crystal	space group	case	theory	remark	volume [Å³/atom]
hexagonal Cu3 Ni2 Sr1	P6/mmm, No. 191	-	DFT (PBEsol)	-	14.5
Y3Al2InN6	C2/m	-	DFT (PBEsol)	-	12.4
rhombohedral Cd3 Se2 Te3 Zn2	R3m, No. 160	-	DFT (PBEsol)	-	29.2
BaCaPd4Zn4	Cmmm	-	SOGGA11	-	21.3
monoclinic Bi1 Lu3 O3	C2/m, No. 12	-	r2SCAN meta-GGA	-	17.6
tetragonal Hf2 In1 Mo1	P4/mmm, No. 123	under 2 GPa pressure	PET-OMat-S (machine-learned potential)	-	19.9
trigonal Ge1 Si2	P-3m1, No. 164	-	MACE-MPA-0 (machine-learned potential)	-	21.3
tetragonal Br2 Cl4 Hf1 Rb2	I4/mmm, No. 139	-	DFT (PBEsol)	-	30.2
Cs3La3Te2S4	P1	-	DFT (PBEsol)	-	35.3
monoclinic Ac1 Te6 Tl3 Y2	C2/m, No. 12	-	r2SCAN meta-GGA	-	36.9
tetragonal Au4 La3 Lu1 O4	I4mm, No. 107	-	r2SCAN meta-GGA	-	19.7
rhombohedral Ag3 Nb1 Se3 Te1	R3m, No. 160	-	PET-OMAD-S (machine-learned potential)	-	28.9
tetragonal Cd1 Sb2	I4122, No. 98	-	r2SCAN meta-GGA	-	32.1
trigonal Mg1 O6 Zn5	P-3m1, No. 164	-	DFT (PBEsol)	-	9.6
trigonal Hg1 S3 Se3 Zn5	P3m1, No. 156	-	WC	-	22.2
Au2SnSb	R-3m	-	PET-OMat-S (machine-learned potential)	doubtful: it relaxed to a cell whose proportions differ from the given one's by over 8%	23.7